compound; symmetry; case; theory; result
VFeGa; -; slab model of the (110) surface, about 10 Å thick, with Al for the outermost Ga; GGA-PBEsol; "mean density of states in a window of roughly ±0.2 eV centred on EF 0.787 states/eV per atom; electron spin polarization in an energy window around EF -4.65 %; largest local magnetic moment (spin contribution) 0.648 Bohr magnetons"
LaAgCuGe2; I-4m2, tetragonal; -; r2SCAN+D3(BJ)-ATM+SOC; mean density of states in a window of roughly ±0.2 eV centred on EF 0.258 states/eV per atom